Calculated properties

| Compound | Case | Method | Remark | ΔE_ads (negative for stable adsorption) [eV] | Weakening of adsorption relative to the clean surface (positive if weaker) [eV] |
|---|---|---|---|---|---|
| Mo(C6H6)2* on NH-precovered Mo(110), 4.6 NH nm⁻² | 1.75 nm² of surface per periodic cell | RPBE//rev-vdW-DF2 | the same calculation in rev-vdW-DF2 missed its lab check on clean surfaces | 0.56 | 0.73 |